First-principles data

| Formula | Space group | Method | Density of states within about 0.2 eV of the Fermi level [states/eV per atom] |
|---|---|---|---|
| TiNiCuAl | P63mc, no. 186 | HISS | 0.427 |